Formula  Space group  Method  Remark  Result
Pd3Se2  Cmcm  r2SCAN  metallic, and in good metals electrons carry most of the heat  bulk modulus divided by modulus of rigidity 4.17; longitudinal sound velocity vL 4.28 km/s; transverse elastic wave velocity vt 1.83 km/s; Debye velocity 2.06 km/s; ΘD 238 K; minimum lattice thermal conductivity κ_min 0.66 W m-1 K-1
α-TmAlB4  -  r2SCAN  -  bulk resistivity times mean free path along the axis where the product is largest 35.2 ×10⁻¹⁶ Ω m²
Rh5Ir  P4/mmm  r2SCAN  -  absorptive part of the interband relative permittivity at 3 eV 16; absorptive part of the interband relative permittivity at 5 eV 3.9
Rb4SrU3O12  Im-3m  r2SCAN  -  average Bader volume per Rb atom 23.3 Å³; average Bader volume per Sr atom 16.5 Å³; average Bader volume per U atom 14.3 Å³; average Bader volume per O atom 15.4 Å³
Mo2FeNi6  C2/m  r2SCAN  -  magnetization M 0.00 μB/atom
Fe2NiAu  P4mm  r²SCAN with spin–orbit coupling  -  orbital contribution to the Ni magnetic moment with spins oriented along the c axis 0.065 μ_B; orbital contribution to the Au magnetic moment with spins oriented along the c axis 0.025 μ_B; Ni orbital moment for magnetization along the a axis 0.051 μ_B; Au orbital moment for magnetization along the a axis 0.032 μ_B
Hf6NiSi2  P-62m  r2SCAN  -  ΔEf -0.57 eV atom⁻¹
Sr2ZnSnSe5  Cmc2_1  r²SCAN with spin–orbit coupling  -  SOC-induced valence-band spin splitting 0.00 meV; k-linear spin-splitting coefficient of the valence band 0.06 eV Å; spin-orbit-induced spin splitting in the conduction band 0.00 meV; linear spin-splitting coefficient of the conduction band 0.07 eV Å